Calculated properties

Hg2Ge2As3P (C2), (101) surface; r2SCAN; surface formation energy 0.52 J m⁻²
Pd7Au3 (C2/m), (510) surface; r2SCAN; work function Φ 5.30 eV
ZrFe6Ge6 (P6/mmm); r2SCAN; theoretical electronic band gap 0.00 eV
Y4In2O9 (P21/c); HSE06; theoretical smallest valence-to-conduction band separation at the same k-point 3.75 eV
Y6Sb5Te (C2/m); r2SCAN; theoretical electronic band gap 0.00 eV
Mg4Pd3 (R-3); r2SCAN; crystallographic density Dx 6.04 g/cc; energy above the lowest-energy combination of other phases 19 meV/atom; E_coh per atom 3.35 eV per atom; density of states at the Fermi level 0.31 per eV per atom
Li2CdO2 (P-3m1); derived from AFQMC on cohesion (with the RPA's size correction); correlation contribution to E_coh 1.53 eV per atom
K6MgH8 (Fm-3m); r2SCAN; B0 17 GPa
Ti2NbZn (P4/mmm), (102) surface; r2SCAN; surface formation energy 1.94 J m⁻²
D019 Mg3Cd; the RPA on formation and cohesion (on r2SCAN's orbitals); RPA atomization energy per atom 1.33 eV per atom; RPA-calculated E_form -0.054 eV per atom [experiment: formation enthalpy -22.6 kJ/mol for Mg3Cd, or -0.0586 eV/atom (298 K)]
NbNi15Sb4 (P4/mmm), (001) surface; r2SCAN; surface formation energy 1.48 J m⁻²
Cu3SbTe4 (I-42m); r2SCAN+rVV10; crystallographic density Dx 6.23 g/cc; energy above the lowest-energy combination of other phases 28 meV/atom; E_coh per atom 3.21 eV per atom; density of states at the Fermi level 0.25 per eV per atom